Formula & Case & Method & Remark & Result \\
\hline
the reaction Ru(CH3C(CH)C(CH2)CH3)* → Ru* + CH3C(CH)C(CH2)CH3* on Ru(0001) & - & r2SCAN+rVV10//rev-vdW-DF2 & this method puts whole depositions too far uphill & reaction energy (each species adsorbed separately) -0.39 eV \\
α-cristobalite SiO2(101) surface with 4.9 single silanols/nm² & etch step (*O)3Si(NH2) + HCl(g) → (*O)3SiCl + NH3(g) (HCl replacing NH2), supercell cross-section 1.63 nm² & r2SCAN+rVV10 & not checked against measurements & reaction energy (from the separated reactants to the separated products) -0.19 eV; reaction energy (from the separated reactants to the adsorbed products, before desorption) -0.43 eV; desorption energy of the gaseous product 0.23 eV \\
reaction chain-C6* → CCCCC* + C* on Si-terminated tetragonal MoSi2(112) & chain-C6: a chain of bare carbon atoms & optB88-vdW//rev-vdW-DF2 & not checked against measurements; the surface itself rearranges & reaction energy (each species adsorbed separately) 0.79 eV \\
NH3(ads) → NH2(ads) + H(ads) on Mo(110) at a PhEt precoverage of 1.1 nm⁻² & 1.75 nm² cell, PhEt: ethylbenzene & r2SCAN+rVV10//rev-vdW-DF2 & not checked against measurements & reaction energy (each species adsorbed separately) -0.97 eV \\
SiCl2I* → SiClI* + Cl* step on the Si-terminated RhSi(011) slab (MnP prototype, axes b < a < c) & - & RPBE//rev-vdW-DF2 & not checked against measurements & reaction energy (each species adsorbed separately) -0.74 eV \\
hydroxylated monoclinic HfO2(-111), with 2.3 terminal OH and 2.3 bridging OH per nm² & reaction O-H* + (O)2Hf(NMe2)2* → (O)3Hf(NMe2)* + HNMe2 (later ligand exchange; following O-H* + Hf(NMe2)4 → O-Hf(NMe2)3* + HNMe2 and then O-H* + O-Hf(NMe2)3* → (O)2Hf(NMe2)2* + HNMe2; the grafted Hf is bonded to four O of the surface), 1.31 nm² cell & r2SCAN+rVV10 & not checked against measurements; the initial surface has a lower form & reaction energy (to the separated products, at the best site found) 0.95 eV \\
clean W(110) & reaction [C2H3O2]* + Mo(PhEt)2 → [C2H3O2]Mo(PhEt)* + PhEt (Mo(PhEt)2 = bis(ethylbenzene)molybdenum) at a full inhibitor layer of acetic acid (bound by AcOH → C2H3O2* + ½ H2; 7.4 per nm²), simulation cell cross-section 1.48 nm² & r2SCAN+rVV10 & not checked against measurements & reaction energy (from the separated reactants to the adsorbed products) 1.26 eV; reaction energy (from the separated reactants to the separated products) 1.32 eV \\
the reaction CH3N(CH)CHCN(CH2)CH3* + O* → CH3N(C)CHCN(CH2)CH3* + OH* on Co(0001) & - & RPBE//rev-vdW-DF2 & not checked against measurements & reaction energy (each species adsorbed separately) -0.33 eV \\
NH2/NH-terminated a-Si3N4 (4.3 and 4.3 groups/nm², respectively) following N–H* + MoO2Br2(g) → N–MoO2Br* + HBr(g) & reaction MoO2Br* + H2 → MoHOBr(OH)*, simulation cell cross-section 1.16 nm² & r2SCAN+rVV10 & not checked against measurements; its edge-sharing tetrahedra may be unusually reactive; one patch of a glass that a learned potential made; the precursor's own reaction is doubtful; the slab has a lower form & reaction energy (from the separated reactants to the adsorbed products) 0.59 eV \\
Si(100) 2×1 with both atoms of every dimer bearing one F & etch step (*Si)2SiF2 + F(g) → (*Si)SiF3 + *Si• (F• breaking the Si-Si back bond; once the site has reacted with 1 F2), 1.18 nm^2 surface supercell & RPBE//r2SCAN+rVV10 & not checked against measurements; its electronic state is in doubt & reaction energy (from the separated reactants to the product) -3.76 eV \\
CHCHO(a) → HCO(a) + CH(a) on the rhodium (111) surface & - & rev-vdW-DF2 & not checked against measurements & reaction energy (each species adsorbed separately) -0.35 eV \\
a-TiO2 with an OH site density of 4.1 sites/nm² & reaction O-H* + MoCl5 → O-MoCl4* + HCl at a full inhibitor layer of acetic acid (bound by AcOH + OH* → C2H3O2* + H2O; 4.1 per nm²), less one molecule per cell,, simulation cell cross-section 1.46 nm² & optB88-vdW//r2SCAN+rVV10 & not checked against measurements; one patch of a glass that a learned potential made & reaction energy (from the separated reactants to the separated products) -1.01 eV \\